First-principles data

delta-Al3Ni2 / rev-vdW-DF2 / near-Fermi-level density of states (DOS, window half-width ≈ 0.4 eV): 0.285 states/eV per atom
ZrTiCo2Ni12 [I4/mmm] / BEEF-vdW / near-Fermi-level density of states (DOS, window half-width ≈ 0.4 eV): 1.090 states/eV per atom / spin polarization near the Fermi level: -57.67 % / maximum site-projected spin moment: 1.870 μB
BaCaLa2Rh [P4/mmm], V_Ba^{0}, periodic cell with 30 atoms / DFT-r2SCAN / near-Fermi-level density of states (DOS, window half-width ≈ 0.4 eV): 0.992 states/eV per atom
Ti2WAl [P4/mmm], V_Al^{0}, periodic cell with 32 atoms / DFT-HSE06 / near-Fermi-level density of states (DOS, window half-width ≈ 0.4 eV): 0.527 states/eV per atom
NiBi2 [Pa-3] / DFT-PBEsol / near-Fermi-level density of states (DOS, window half-width ≈ 0.4 eV): 0.560 states/eV per atom
MgCuIn4 [I4/mcm], Ag_Mg, 1 out of 4 / DFT-HSE06 (remark: doubtful) / near-Fermi-level density of states (DOS, window half-width ≈ 0.4 eV): 0.289 states/eV per atom
In3Ga3Se8 [R-3m], Ga_Se^{0} (next to 2 Ga and 2 In), periodic cell with 28 atoms / MS-B86bl / near-Fermi-level density of states (DOS, window half-width ≈ 0.4 eV): 0.195 states/eV per atom
Ti2AlN [R3m], vanadium-for-titanium substitution (site 2 of 2), 1 out of 14 / DFT-r2SCAN / near-Fermi-level density of states (DOS, window half-width ≈ 0.4 eV): 0.421 states/eV per atom
Sc6BiSe3 [P2_1/m] / rMS-RPBEl / near-Fermi-level density of states (DOS, window half-width ≈ 0.4 eV): 0.667 states/eV per atom
Y2Cu7Al [P-4m2] / r2SCAN+SOC / near-Fermi-level density of states (DOS, window half-width ≈ 0.4 eV): 0.495 states/eV per atom
TiCoAl4 [Amm2] / DFT-PBEsol / near-Fermi-level density of states (DOS, window half-width ≈ 0.4 eV): 0.564 states/eV per atom
Ti2WPd3Ge3 [Amm2] / DFT-r2SCAN / near-Fermi-level density of states (DOS, window half-width ≈ 0.4 eV): 0.700 states/eV per atom
Ti4Zn2Al3Ga3 [Cm] / r2SCAN+D3(BJ)-ATM / near-Fermi-level density of states (DOS, window half-width ≈ 0.4 eV): 0.428 states/eV per atom
Mg2Rh6C [Fm-3m], B_C, 1 out of 4 / DFT-HSE06 / near-Fermi-level density of states (DOS, window half-width ≈ 0.4 eV): 0.514 states/eV per atom
Hf5In [P4/mmm], Zr substituting for Hf (site 3 of 3), 1 in 20 / optB88-vdW / near-Fermi-level density of states (DOS, window half-width ≈ 0.4 eV): 1.103 states/eV per atom
Sr2Au3Bi [Fmmm], neutral Au interstitial, 36-atom cell / DFT-r2SCAN / near-Fermi-level density of states (DOS, window half-width ≈ 0.4 eV): 0.277 states/eV per atom
Ba2Au [I4/mmm] / DFT-HSE06 / near-Fermi-level density of states (DOS, window half-width ≈ 0.4 eV): 0.790 states/eV per atom
In3Ga2PSb4 [Imm2] / DFT-PBEsol / near-Fermi-level density of states (DOS, window half-width ≈ 0.4 eV): 0.070 states/eV per atom
Y2RuIn3 [P6_3/mmc] / WC / near-Fermi-level density of states (DOS, window half-width ≈ 0.4 eV): 0.600 states/eV per atom
W2Mo4AlGa [Pmmm] / AM05 / near-Fermi-level density of states (DOS, window half-width ≈ 0.4 eV): 0.422 states/eV per atom
Zn7Al [P-6m2], neutral Al vacancy, 48-atom cell / r2SCAN+D3(BJ)-ATM / near-Fermi-level density of states (DOS, window half-width ≈ 0.4 eV): 0.201 states/eV per atom
SrRu2IrGa4 [R-3m], V_Ir^{0}, periodic cell with 32 atoms / DFT-PBEsol / near-Fermi-level density of states (DOS, window half-width ≈ 0.4 eV): 0.538 states/eV per atom
Sc6InGa [P4/mmm] / DFT-PBEsol / near-Fermi-level density of states (DOS, window half-width ≈ 0.4 eV): 1.358 states/eV per atom
Ag2Zn2Sn [P4/mbm], Au substituting for Zn, 1 in 12 / DFT (LDA) / near-Fermi-level density of states (DOS, window half-width ≈ 0.4 eV): 0.277 states/eV per atom
CaZn4Si3 [P4/mmm], Si_i^{0}, periodic cell with 32 atoms / r2SCAN+D3(BJ)-ATM / near-Fermi-level density of states (DOS, window half-width ≈ 0.4 eV): 0.203 states/eV per atom
TaV3Mn2Os2 [I4mm] / DFT-r2SCAN / near-Fermi-level density of states (DOS, window half-width ≈ 0.4 eV): 0.868 states/eV per atom / Ta2MnOs–V2MnOs mixing energy (P4/mmm endmembers as reference): 31.23 meV/atom
MgMo4Ir5 [P4/mmm], V_Mo^{0} (site 2 of 2), periodic cell with 40 atoms / r2SCAN+SOC / near-Fermi-level density of states (DOS, window half-width ≈ 0.4 eV): 0.681 states/eV per atom
TiTa2Si2 [P4/mbm], Al_Si, 1 out of 12 / DFT-PBEsol / near-Fermi-level density of states (DOS, window half-width ≈ 0.4 eV): 0.326 states/eV per atom
Ti2CrMnO8 [Cm] / DFT-PBEsol / near-Fermi-level density of states (DOS, window half-width ≈ 0.4 eV): 0.279 states/eV per atom / spin polarization near the Fermi level: 92.48 % / arithmetic mean of the Voigt and Reuss shear moduli: 66.44 GPa / Young's modulus (Voigt–Reuss–Hill average): 178.8 GPa / highest zone-center phonon frequency of the computed cell: 812.0 1/cm / maximum site-projected spin moment: 2.393 μB
4H(a)-tantalum diselenide, As_Se (site 3 of 4), 1 out of 24 / r2SCAN+D3(BJ) / near-Fermi-level density of states (DOS, window half-width ≈ 0.4 eV): 0.640 states/eV per atom
Zr2TiFe2Cu [I4/mmm] / MS2 / near-Fermi-level density of states (DOS, window half-width ≈ 0.4 eV): 0.653 states/eV per atom
FePd3 [P6_3/mmc], B_i^{0}, periodic cell with 24 atoms / DFT-PBEsol / near-Fermi-level density of states (DOS, window half-width ≈ 0.4 eV): 0.808 states/eV per atom / spin polarization near the Fermi level: -53.03 % / total spin magnetic moment of the cell: 24.34 μB / maximum site-projected spin moment: 3.271 μB